{"formula": "one copper atom incorporated on the titanium sublattice of TiSi at 3.1 Å below the Si/Ti-terminated (210) face", "case": "b < c < a setting", "xc": "r2SCAN+rVV10 on rescaled rev-vdW-DF2 geometries", "remark": "the same calculation in rev-vdW-DF2 missed its lab check on pure metals", "Cu_Ti defect formation energy with chemical potentials from solid Cu and solid Ti [eV]": 2.94, "segregation energy ΔE_seg referenced to a like site 5.1 Å beneath the surface (negative values favour this site) [eV]": -0.17}
{"formula": "tantalum replacing one titanium atom 0.6 Å below the C54 TiSi2(131) surface terminated by silicon and titanium", "case": "lattice constants ordered a < b < c", "xc": "BEEF-vdW on rescaled rev-vdW-DF2 geometries", "remark": "the same calculation in rev-vdW-DF2 missed its lab check on pure metals", "Ta_Ti defect formation energy with chemical potentials from solid Ta and solid Ti [eV]": 0.35, "segregation energy ΔE_seg referenced to a like site 4.6 Å beneath the surface (negative values favour this site) [eV]": 0.18}
{"formula": "Zr substituting for one Si atom at a depth of 0.5 Å in Si-terminated tetragonal WSi2(112)", "case": "Zr moves off-site on relaxation", "xc": "BEEF-vdW on rescaled rev-vdW-DF2 geometries", "remark": "the same calculation in rev-vdW-DF2 missed its lab check on pure metals", "Zr_Si defect formation energy with chemical potentials from solid Zr and solid Si [eV]": -0.28, "segregation energy ΔE_seg referenced to a like site 4.4 Å beneath the surface (negative values favour this site) [eV]": -1.74}
{"formula": "Ir substituting for one Si atom at a depth of 4.5 Å in Mo/Si-terminated tetragonal MoSi2(110)", "xc": "RPBE on rescaled rev-vdW-DF2 geometries", "remark": "the same calculation in rev-vdW-DF2 missed its lab check on pure metals", "Ir_Si defect formation energy with chemical potentials from solid Ir and solid Si [eV]": 2.73}
{"formula": "B on Zr's site in amorphous Ni50Zr50", "case": "mean over sites", "xc": "r²SCAN", "remark": "not checked against measurements; a learned potential made the glass; only 2 sites gave a value", "substitutional formation energy referenced to bulk B and bulk Zr [eV]": 0.11}
{"formula": "one Rh atom filling a single Al vacancy 2.1 Å beneath the Al/Co-terminated (110) facet of CoAl", "xc": "r2SCAN+rVV10 on rescaled rev-vdW-DF2 geometries", "remark": "the same calculation in rev-vdW-DF2 missed its lab check on pure metals; the slab may have a lower magnetic state", "Rh_Al defect formation energy with chemical potentials from solid Rh and solid Al [eV]": 2.32, "segregation energy ΔE_seg referenced to a like site 4.1 Å beneath the surface (negative values favour this site) [eV]": -0.25}
{"formula": "Ag substituting for Ni in amorphous Ni50Zr50", "case": "averaged over the different sites", "xc": "r²SCAN", "remark": "not checked against measurements; a learned potential made the glass; only 2 sites gave a value", "substitutional formation energy referenced to bulk Ag and bulk Ni [eV]": 1.22}
{"formula": "Ga substituting for Ta in amorphous Ta75Si25", "case": "averaged over the different sites", "xc": "RPBE on r2SCAN geometries", "remark": "not checked against measurements; a learned potential made the glass", "substitutional formation energy referenced to bulk Ga and bulk Ta [eV]": 0.27}
{"formula": "one palladium atom incorporated on the silicon sublattice of NiSi at 5.0 Å below the Ni/Si-terminated (010) face", "case": "unit cell with b < a < c", "xc": "rev-vdW-DF2", "remark": "this method missed its lab check on pure metals", "Pd_Si defect formation energy with chemical potentials from solid Pd and solid Si [eV]": 1.45}
{"formula": "Y substituting for Ta in amorphous Ta4N", "case": "averaged over the different sites", "xc": "PBEsol on r2SCAN geometries", "remark": "not checked against measurements; a learned potential made the glass", "substitutional formation energy referenced to bulk Y and bulk Ta [eV]": 1.15}
{"formula": "K on W's site in amorphous Ru46W28N26", "case": "mean over sites", "xc": "RPBE on r2SCAN geometries", "remark": "not checked against measurements; a learned potential made the glass; only 2 sites gave a value", "substitutional formation energy referenced to bulk K and bulk W [eV]": 3.65}
{"formula": "Hf substituting for W in amorphous W36Si14N50", "case": "averaged over the different sites", "xc": "PBEsol on r2SCAN geometries", "remark": "not checked against measurements; a learned potential made the glass", "substitutional formation energy referenced to bulk Hf and bulk W [eV]": -2.05}